First-principles data

Task: estimate the PBEsol+DMFT result for Hf2TiPd2Ni2Sb4 in Pm (at 8 GPa).
Answer: maximum long-time d-shell magnetic moment in the paramagnetic phase 0.182 μ_B, maximum equal-time d-shell moment 1.663 μ_B and quasiparticle mass renormalisation 1.156